Calculated properties

Ba<sub>2</sub>RuNbO<sub>6</sub> (No. 123), +2.4% (110) biaxial strain by r²SCAN → net magnetic moment 0.12 μB per atom
MnFe6Pt (P4/mmm) by r2SCAN+rVV10 → net magnetic moment 2.52 μB per atom